## α-Al2O3 (#167), iridium-for-aluminum substitution, charge -1, spin 1/2, about C1 symmetry, nucleus: Ir with 6 O at 2.04 to 2.27 Å, part of the defect and with the most spin
PBEsol on HSE06 geometries results
remark: transition-metal guests' couplings missed their lab check; the orbital term is left out, and may be large; the isotropic part lacks core polarization
anisotropic ¹⁹³Ir hyperfine constant b (A∥ = a + 2b): 22.4 MHz

## low quartz (SiO2), iridium-for-silicon substitution, charge -2, spin 1/2, about C1 symmetry, nucleus: Ir with 4 O at 1.98 to 2.05 Å, part of the defect and with the most spin
r2SCAN on HSE06 geometries results
remark: transition-metal guests' couplings missed their lab check; the orbital term is left out, and may be large; the isotropic part lacks core polarization; in a test radical the isotropic part was over 25% off the all-electron value
anisotropic ¹⁹³Ir hyperfine constant b (A∥ = a + 2b): -19.7 MHz

## 4H-SiC (P63mc), interstitial Ir, 4H polytype, charge 0, spin 1/2, about C1 symmetry, nucleus: Ir with 3 C at 1.93 to 2.15 Å and 5 Si at 2.14 to 2.60 Å, part of the defect, 1.93 Å from the atom with the most spin
DD-PBE0 on HSE06 geometries results
remark: transition-metal guests' couplings missed their lab check; the orbital term is left out, and may be large; the isotropic part lacks core polarization
anisotropic ¹⁹³Ir hyperfine constant b (A∥ = a + 2b): -10.5 MHz

## wurtzite AlN (P63mc), Ir on Al's site, charge -1, spin 3/2, about C3v symmetry, nucleus: Ir with 4 N at 2.10 to 2.14 Å, part of the defect and with the most spin
DD-PBE0 on HSE06 geometries results
remark: transition-metal guests' couplings missed their lab check; the orbital term is left out, and may be large; the isotropic part lacks core polarization
anisotropic ¹⁹³Ir hyperfine constant b (A∥ = a + 2b): 1.36 MHz